Compound & Case & Method & C-H distance (bond that the reaction breaks) [Å] & C-H Mayer bond order (bond that the reaction breaks) & H-H distance (bond that the reaction forms) [Å] & H-H Mayer bond order (bond that the reaction forms) \\
\hline
reactant complex of the gas-phase abstraction Rh(EtCp)(cod) + H → Rh(cyclo[C(CHCH3)CHCHCHCH])(cod) + H2 & doublet; cod: 1,5-cyclooctadiene & ωB97X-D3(BJ) & 1.10 & 0.94 & 3.02 & 0.00 \\